Simulation summary

tetragonal tantalum niobium selenide (TaNbSe) in P4/nmm, no. 129 / optB86b-vdW / net moment: 0.00 μB/atom
BiTeO3F in P21 / r²SCAN+D4 / net moment: 0.00 μB/atom